Computed values

With DD-r²SCAN, we obtain for interstitial B in monoclinic HfO2 (P21/c) (net spin 1 μB at charge +2 and 0 μB at charge +1, in a metastable form at charge +1) (remark: one charge is never the lowest (negative U); such barriers missed their lab check, and real ones can be far lower) a classical electron capture barrier at charge +2 from the configuration coordinate diagram of 0.20 eV and a nonradiative electron capture barrier in the Marcus approximation, charge state +2 before capture of 0.11 eV.